Computed values

Task: estimate the HSE06 result for the complex formed by Si on the Hf site and a F atom occupying an O lattice site in hafnon (HfSiO₄) (charge 0, spin 1/2, about C1 symmetry, nucleus: Si with 3 O at 1.70 to 1.75 Å, part of the defect and with the most spin) (remark: the isotropic part lacks core polarization).
Answer: ²⁹Si principal hyperfine coupling constant (smallest in magnitude) -2312 MHz, ²⁹Si principal hyperfine coupling constant (intermediate in magnitude) -2314 MHz and largest-magnitude principal value of the ²⁹Si hyperfine tensor -2476 MHz

Q: What does HSE06 give for the complex formed by interstitial F and a Ti atom occupying a Si lattice site in 4H-SiC (4H polytype, charge 0, spin 1/2, on the quasi-cubic site of Si, about Cs symmetry, nucleus: Si with 4 C at 1.81 to 1.96 Å and 1 Ti at 2.58 Å, 2.58 Å from the atom with the most spin) (remark: this charge is never the stable one; rough, as it's sensitive to the k-mesh; the isotropic part lacks core polarization)?
A: The ²⁹Si principal hyperfine coupling constant (smallest in magnitude) is -0.07 MHz, the ²⁹Si principal hyperfine coupling constant (intermediate in magnitude) is -0.70 MHz and the largest-magnitude principal value of the ²⁹Si hyperfine tensor is -3.12 MHz.